DFT results

Compound  Symmetry  Theory  Frequency of the lowest Γ-point optical mode (negative values denote imaginary frequencies) [1/cm]
ScZnGa2  R-3m  DFT (PBEsol)  87.41